First-principles data

Task: estimate the PET-OMat-S (machine-learned potential) result for Zn substituting for Al in cubic AlMo (Fd-3m) (sublattice concentration 1/16).
Answer: substitutional energy 0.69 eV

Q: What does PBEsol give for Cl substituting for Se in Cu2CdSnS2Se2 (Fmm2) (1 in 8)?
A: The substitutional energy is 0.07 eV.

Task: estimate the PBEsol result for Ru substituting for Fe in tetragonal Al2Fe (P4/mmm) (sublattice concentration 1/8).
Answer: substitutional energy -0.42 eV

Task: estimate the WC result for Ta substituting for Ga in wurtzite gallium phosphide (sublattice concentration 1/18) (remark: doubtful: it includes the strain energy of another functional's geometry).
Answer: substitutional energy 2.15 eV

Q: What does r2SCAN give for Ca substituting for Mg in MgTa3B8 (P6/mmm) (1 in 4)?
A: The substitutional energy is -0.50 eV.

Task: estimate the PET-OMat-S (machine-learned potential) result for Ga substituting for Ge in hexagonal C2GeNb4Sb (P-6m2) (sublattice concentration 1/4).
Answer: substitutional energy 0.11 eV

Task: estimate the BEEF-vdW result for Mo substituting for Ta in cubic GaSbTa6 (Pm-3) (sublattice concentration 1/24) (remark: doubtful: it includes the strain energy of another functional's geometry).
Answer: substitutional energy -0.22 eV

Task: estimate the PET-OMat-S (machine-learned potential) result for Rh substituting for Ge in monoclinic Ge2N2O (Cm) (sublattice concentration 1/12).
Answer: substitutional energy 4.79 eV